Computed values

According to r2SCAN on r2SCAN+rVV10 geometries, the reaction Si-O + HBr → Si-Br + H-O of one molecule with one Si-O bond in low-k organosilicate glass (SiCOH) with a 1:1 CH3:Si ratio (Si₂₂C₂₂O₃₃H₆₆ supercell) (search over bonds of this kind, lowest result) (remark: the same calculation in r2SCAN+rVV10 missed its lab check on reaction energies; the glass is a bond-switching model) has a ΔE_r with respect to the isolated gas molecule and the empty glass host (exothermic if < 0) of -0.02 eV.
At the DD-r2SCAN level, O-site C complexed with a H interstitial defect in alpha-quartz SiO₂ (most stable geometry for each charge state) (remark: the supercell may bias an open shell's anisotropy; not checked against measurements) shows a P_min (q = 0), lowest principal value of the elastic dipole tensor P_ij (P > 0 for expansion) of 0.2 eV, a P_2 (q = 0), elastic dipole tensor eigenvalue with P_1 ≤ P_2 ≤ P_3 (positive for expansion) of 0.6 eV and a largest eigenvalue of the defect force-dipole tensor at charge 0 (positive when the defect expands the lattice) of 6.6 eV.
According to r2SCAN, an O atom (bonded to 1 In and 3 Ga at 1.87 to 2.62 Å) in a-InGaZnO (In:Ga:Zn = 1:4:1) (pristine structure from quench run 2) (remark: such values missed their lab check; a learned potential made the glass) has a nuclear quadrupole coupling constant C_Q of ¹⁷O of 4.25 MHz and a quadrupolar asymmetry of 0.32.
According to ωB97M-V//ωB97X-D3(BJ), the gas-phase reaction RuOF₄ + N₂H₄ → RuO(NH₂NH)F₃ + HF has an Eckart tunneling correction factor for the highest transition state at 100 °C of 1, an Eckart tunneling correction factor for the highest transition state at 200 °C of 1, an Eckart tunneling correction factor for the highest transition state at 300 °C of 1 and an Eckart tunneling correction factor for the highest transition state at 400 °C of 1.
At the r2SCAN+rVV10 level, Pd on In's site in zinc-blende InAs in F-43m shows a palladium Bader net charge at a total defect charge of 0 of -0.09 e.
According to r2SCAN, oxygen vacancy (V_O) close to the interface between amorphous Al₂O₃ and amorphous InGa₃Zn₂O₈ (with the Fermi level at the a-InGa₃Zn₂O₈ VBM and O₂ molecules as reference state, 1.9 Å into a-Al₂O₃ from interface 2, 2 aluminum neighbors) (remark: one site in one model; not converged with the cell's size; not checked against measurements) has a formation energy of the 0 charge state of 6.00 eV.
According to optB88-vdW//rev-vdW-DF2, the reaction Ru(EtCp)* + H* → Ru* + EtCpH* on Ru(10-11) (EtCpH: 1-ethylcyclopentadiene) (remark: this method puts whole depositions too far uphill) has a reaction energy at infinite separation of the adsorbed species of 0.67 eV.
At the r2SCAN level, an O atom (bonded to 2 In and 1 Ga; 3.48 Å from the defect) at interstitial H (charge -1; as a hydroxyl; nearest metals Zn at 2.6 Å, Zn at 2.7 Å, In at 2.7 Å, In at 2.9 Å and Zn at 3.4 Å) in InGaZnO₄ in the amorphous state (remark: such values missed their lab check; a learned potential made the glass; it may ionize in a larger cell; metals trap two of the electrons, and in HSE06 such forms are almost never as stable as charge +1) shows a nuclear quadrupole coupling constant C_Q of ¹⁷O of 5.86 MHz and a quadrupolar asymmetry of 0.33.